{"compound": "GeNiY", "space_group": "#62", "method": "DFT (r2SCAN)", "density of states at the Fermi level [per eV per atom]": 0.54}
{"compound": "Hf2N2O", "space_group": "#1", "method": "r2SCAN + SOC", "energy separation of the spin-split valence bands [meV]": 12, "conduction-electron spin splitting [meV]": 0.00, "SOC-induced spin-splitting parameter α (conduction band) [eV Å]": 0.08}
{"compound": "Co4Fe", "space_group": "#139", "method": "DFT (r2SCAN)", "⟨V_Bader⟩(Fe) [Å3]": 10.8, "⟨V_Bader⟩(Co) [Å3]": 11.3}
{"compound": "Ba2Zn5Si", "space_group": "Cmcm", "method": "DFT (r2SCAN)", "⟨V_Bader⟩(Ba) [Å3]": 26.3, "⟨V_Bader⟩(Zn) [Å3]": 20.8, "⟨V_Bader⟩(Si) [Å3]": 30.0}
{"compound": "CuS3Ta", "space_group": "#62", "method": "DFT (r2SCAN)", "slope of E_g versus pressure [meV/GPa]": -18.4, "calculated band gap volume deformation potential [eV]": 0.86, "calculated rate of change of the minimum vertical gap with the natural logarithm of volume [eV]": 1.09, "hydrostatic bulk modulus [GPa]": 46.9}
{"compound": "AgAsCa", "space_group": "#186", "method": "DFT (r2SCAN)", "electron effective mass m* [m_e]": 0.06}
{"compound": "Ga5Ni4Rh", "space_group": "#123", "method": "DFT (r2SCAN)", "shear modulus [GPa]": 56.2, "tensile modulus [GPa]": 153, "Poisson ratio": 0.36, "mass per unit volume [g/cm^3]": 9.30, "hydrostatic bulk modulus [GPa]": 184, "A^U": 2.6}
{"compound": "AsGa3Se2Te", "space_group": "#8", "method": "r2SCAN+rVV10", "m_e* along b [m_e]": 0.10, "m_e* along c [m_e]": 0.11, "conduction-band effective mass along the bc-plane normal [m_e]": 0.19}
{"compound": "GaS5SnSr2", "space_group": "#36", "method": "DFT (r2SCAN)", "Sr 4d projected DOS at the Fermi level (states/eV per Sr atom)": 0.11, "Ga 4s projected DOS at the Fermi level (states/eV per Ga atom)": 0.068, "Ga 4p projected DOS at the Fermi level (states/eV per Ga atom)": 0.061, "Sn 5s projected DOS at the Fermi level (states/eV per Sn atom)": 1.13, "Sn 5p projected DOS at the Fermi level (states/eV per Sn atom)": 0.13, "S 3p projected DOS at the Fermi level (states/eV per S atom)": 0.35}
{"compound": "brannerite-type CuV2O6", "space_group": "C2/m", "method": "hybrid DFT (HSE06)", "calculated electronic band gap [eV]": 3.31}
{"compound": "AsLa4STe2", "space_group": "#10", "method": "r2SCAN+rVV10", "As 4p-band center vs. E_F (occupied states) [eV]": -2.73, "5s orbital population per Te atom (occupied states)": 1.6, "Te 5s-band center vs. E_F (occupied states) [eV]": -11.95, "5p orbital population per Te atom (occupied states)": 4.4, "Te 5p-band center vs. E_F (occupied states) [eV]": -3.64, "3p orbital population per S atom (occupied states)": 4.5}
{"compound": "O6Rh2Sr3", "space_group": "#167", "method": "DFT (r2SCAN)", "⟨V_Bader⟩(Sr) [Å3]": 15.8, "⟨V_Bader⟩(Rh) [Å3]": 13.1, "⟨V_Bader⟩(O) [Å3]": 12.4}
{"compound": "Ba2BiV3O11", "space_group": "P21/c", "method": "DFT (r2SCAN)", "nearest-neighbour bond length d(V–O) [Å]": 1.66, "nearest-neighbour bond length d(Bi–O) [Å]": 2.20, "nearest-neighbour bond length d(Ba–O) [Å]": 2.68}
{"compound": "Ba2CrCl6", "space_group": "P21/c", "method": "r2SCAN+U+rVV10", "⟨V_Bader⟩(Ba) [Å3]": 25.7, "⟨V_Bader⟩(Cr) [Å3]": 11.5, "⟨V_Bader⟩(Cl) [Å3]": 30.9}
{"compound": "Ga5Zr3", "space_group": "#63", "method": "DFT (r2SCAN)", "remark": "metallic, and in good metals electrons carry most of the heat", "Wiedemann–Franz estimate of κ_e at T = 300 K [W/m-K]": 18, "bulk/shear modulus ratio": 1.99, "P-wave velocity V_P [km s⁻¹]": 5.24, "transverse elastic wave velocity v_t [km s⁻¹]": 2.88, "average speed of sound [km s⁻¹]": 3.21, "Debye temperature T_D [K]": 366, "minimum phonon thermal conductivity [W/m-K]": 0.90}
{"compound": "Cl6GaNaRb2", "space_group": "#164", "method": "r2SCAN + SOC", "electronic band gap at the r2SCAN+SOC level [eV]": 3.87}
{"compound": "LiO4Pu", "space_group": "#14", "method": "r2SCAN shifted to the HSE06 gap", "absorption threshold for vertical transitions at α = 1 μm⁻¹ [eV]": 3.38, "calculated blueshift of the absorption onset from the bandgap [eV]": 0.18, "absorption threshold for vertical transitions at α = 10 μm⁻¹ [eV]": 3.53, "direct absorption coefficient at 589 nm [per μm]": 0.00, "theoretical maximum power conversion efficiency of a 0.5 μm thick solar cell from direct absorption [%]": 1.8}
{"compound": "Ag3MnPd6", "space_group": "#11", "method": "DFT (r2SCAN)", "resistivity–mean free path product along the worst axis [×10⁻¹⁶ Ω m²]": 25.9}
{"compound": "Ba2Ni5Si4", "space_group": "#12", "method": "DFT (r2SCAN)", "CIELAB lightness L*": 73, "CIE 1976 a* coordinate": 2, "CIE 1976 b* coordinate": 9, "chroma (C*_ab)": 9}
{"compound": "GaV6Zn", "space_group": "#38", "method": "DFT (r2SCAN)", "plasma energy ħω_p [eV]": 2.57, "rms Fermi velocity ⟨v_F²⟩^(1/2) [×10⁵ m/s]": 2.10, "product of resistivity and mean free path [×10⁻¹⁶ Ω m²]": 16.7, "lowest free-carrier plasma energy [eV]": 2.33, "largest principal plasma frequency [eV]": 2.75, "resistivity × MFP along the best axis [×10⁻¹⁶ Ω m²]": 14.8}
{"compound": "IrMn3Ti4", "space_group": "#47", "method": "DFT (r2SCAN)", "elastic stiffness constant C44 [GPa]": 99.8, "elastic stiffness constant C55 [GPa]": 67.6, "elastic stiffness constant C66 [GPa]": 70.8}
{"compound": "Ca4Mg[B4O6(OH)6](CO3)2", "space_group": "C2/m", "method": "r2SCAN+rVV10", "principal component of the electric field gradient at the calcium site [×10²¹ V/m²]": -2.15, "asymmetry parameter of the electric field gradient at Ca": 0.82, "absolute value of eQV_zz/h at the calcium nucleus [MHz]": 2.12, "highest Ca NQR frequency [MHz]": 0.421, "principal component of the electric field gradient at the magnesium site [×10²¹ V/m²]": 2.16, "asymmetry parameter of the electric field gradient at Mg": 0.85}
{"compound": "F8MnNa6", "space_group": "#225", "method": "r2SCAN+U", "ΔE_f [eV/atom]": -2.96}
{"compound": "C14H6AgN7O3", "space_group": "#8", "method": "hybrid DFT (HSE06)", "calculated E_g^dir [eV]": 3.05, "calculated band gap with SOC [eV]": 2.80}
{"compound": "Cs4CuAuP2", "space_group": "C2/m", "method": "r2SCAN+rVV10", "nearest-neighbour bond length d(Cu–P) [Å]": 2.22, "nearest-neighbour bond length d(Au–P) [Å]": 2.40, "nearest-neighbour bond length d(Cs–Au) [Å]": 3.59}
{"compound": "C6H16Cl4MnN2", "space_group": "#11", "method": "r2SCAN+rVV10", "absolute value of eQV_zz/h at the manganese nucleus [MHz]": 19.1, "highest Mn NQR frequency [MHz]": 5.25}
{"compound": "BaF5V", "space_group": "#19", "method": "r2SCAN+U", "elastic stiffness constant C44 [GPa]": 18.4, "elastic stiffness constant C55 [GPa]": 29.0, "elastic stiffness constant C66 [GPa]": 36.8}
{"compound": "RhRu3", "space_group": "#25", "method": "DFT (r2SCAN)", "resistivity–mean free path product along the worst axis [×10⁻¹⁶ Ω m²]": 6.10}
{"compound": "Rh2SnZr", "space_group": "#59", "method": "DFT (r2SCAN)", "volume-normalised absorption cross-section of a small spherical particle in water over 400–700 nm [μm²/μm³]": 11, "volume-normalised absorption cross-section of a small spherical particle in water over 700–1350 nm [μm²/μm³]": 5.4}
{"compound": "CN3O2Y6", "space_group": "#12", "method": "DFT (r2SCAN)", "V/N [Å³/atom]": 14.7}
{"compound": "Hf2Sb3Sc3", "space_group": "#193", "method": "DFT (r2SCAN)", "imaginary part of the interband dielectric function at 3 eV": 11, "imaginary part of the interband dielectric function at 5 eV": 11}
{"compound": "EuAg5", "space_group": "P6/mmm", "method": "DFT (r2SCAN)", "R(450 nm) [%]": 69, "R(550 nm) [%]": 77, "R(633 nm) [%]": 79, "R(650 nm) [%]": 80}